DFT results

[DFT-r2SCAN] RbIn3Sn (space group No. 107): magnetic moment per atom = 0.00 μB per atom
[DFT-r2SCAN] CaY2Co2 (space group No. 187): volume per atom = 27.1 Å³/atom